Computed values

- silanol-terminated SiO2 (α-cristobalite, (101) face) with 4.9 single ≡Si–OH sites per nm², Cl atom (in CHCl3MoO2; bonded to Mo; Cl-Mo 2.26 Å) of the adsorbed product of the step O-MoCl4* + HCOOH → O-MoCl3(O2CH)* + HCl (earlier: MoCl5 binds at O-H and loses Cl as HCl), at a coverage of 0.61/nm²: HSE06 ΔSCF on r2SCAN+rVV10 geometries (remark: its lab check passed, but had no case like this; the product may have lower forms) Cl 2p3/2 binding energy (referenced to the vacuum level of the adsorbate-free surface, calibrated to one measured line) 205.37 eV
- hydroxyl-covered monoclinic ZrO2(-111) with a bridging OH density of 4.5 × 10¹⁴ cm⁻², Cl atom (in Cl2HHfO; bonded to Hf, and to Zr of the surface) of the adsorbed product of the step O-HfCl3* + H2O → O-HfCl2(OH)* + HCl (earlier: HfCl4 binds at O-H and loses Cl as HCl), at a coverage of 0.75/nm²: r2SCAN ΔSCF on r2SCAN+rVV10 geometries (remark: its lab check passed, but had no case like this; the product may have lower forms) Cl 2p3/2 binding energy (referenced to the vacuum level of the adsorbate-free surface, calibrated to one measured line) 203.54 eV
- Ir(111) surface with a 1/4 ML (2×2) oxygen overlayer in fcc hollow sites, Cl atom (in Cl3Si; bonded to Si, and to Ir of the surface) of reacted SiCl4 (split into Cl3Si (on Ir and O) and Cl (on Ir)), at a coverage of 0.98/nm²: r2SCAN ΔSCF on r2SCAN+rVV10 geometries (remark: its lab check passed, but had no case like this; other products may be lower) BE(Cl 2p3/2) relative to the Fermi edge with single-line experimental calibration 199.36 eV
- hydroxylated α-Al2O3(0001), with 15.3 bridging OH per nm², Cl atom (in BCl; bonded to B) of the adsorbed product of the step O-H* + O-BCl2* → (O)2BCl* + HCl (earlier: BCl3 binds at O-H and loses Cl as HCl), coverage 0.73 per nm²: HSE06 ΔSCF on r2SCAN+rVV10 geometries (remark: its lab check passed, but had no case like this; the product may have lower forms) Cl 2p3/2 binding energy (referenced to the vacuum level of the adsorbate-free surface, calibrated to one measured line) 204.05 eV
- bare Al(111) slab, Cl atom (in Cl4Mo; bonded to Mo; one of 2 alike) of the adsorbed product of the step MoCl5 → MoCl4* + Cl*, at a coverage of 0.91/nm²: RPBE ΔSCF on r2SCAN+rVV10 geometries (remark: its lab check passed, but had no case like this; the product may have lower forms) BE(Cl 2p3/2) relative to the Fermi edge with single-line experimental calibration 198.11 eV
- F-covered Si(100)-p(2×1) with all dimers doubly occupied (one F per dimer Si), Cl atom (in AlCl2; bonded to Al; Cl-Al 2.07 Å) of reacted AlCl3 (split into AlCl2F (with F from the slab, on F) and Cl (on Si)), at a coverage of 0.85/nm²: r2SCAN ΔSCF on r2SCAN+rVV10 geometries (remark: its lab check passed, but had no case like this; other products may be lower) Cl 2p3/2 binding energy (referenced to the vacuum level of the adsorbate-free surface, calibrated to one measured line) 205.14 eV
- bare amorphous InGaZnO4 substrate, Cl atom (bonded to B, and to Zn of the surface) of intact adsorbed BCl3, at a coverage of 0.86/nm²: r2SCAN ΔSCF on r2SCAN+rVV10 geometries (remark: its lab check passed, but had no case like this; one small patch, and a learned potential made the glass; partly dissociated, with a bond stretched by over 18%; at best metastable, as a reacted form is lower) Cl 2p3/2 binding energy (referenced to the vacuum level of the adsorbate-free surface, calibrated to one measured line) 205.16 eV
- gaseous chlorodimethylindium (InMe2Cl), Cl atom (bonded to In), isolated-molecule calculation: RPBE ΔSCF on r2SCAN+rVV10 geometries (remark: its lab check passed, but lacked some of these elements) Cl 2p3/2 binding energy (referenced to the vacuum level, calibrated to one measured line) 204.20 eV, Cl 2p3/2 BE shift (reference: Cl attached to H in HCl vapor) -3.19 eV